First-principles data

[hybrid DFT (HSE06)] KIrSe2 (R-3m, rhombohedral): electron effective mass = 0.33 m_0
[DFT (r2SCAN)] La3Pt7Ag2 (C2/m, monoclinic): a-axis lattice constant = 9.569 angstrom, b lattice parameter = 5.525 angstrom, length of lattice vector c = 9.506 angstrom
[DFT-PBEsol] Sc3Fe8Ga (R3m, rhombohedral): N(E) within ~0.4 eV of EF = 0.848 states/eV per atom, DOS spin polarization near EF = -4.73 %, GH = 76.23 GPa, Hill-averaged Young's modulus = 197.7 GPa, elastic stiffness c11 = 270.0 GPa, elastic stiffness c12 = 112.8 GPa
[PET-MAD-S 1.6 (machine-learned potential)] Au2Ag7Ga2 (C2/m, monoclinic) (remark: without LO-TO splitting): top zone-centre optical mode = 180 1/cm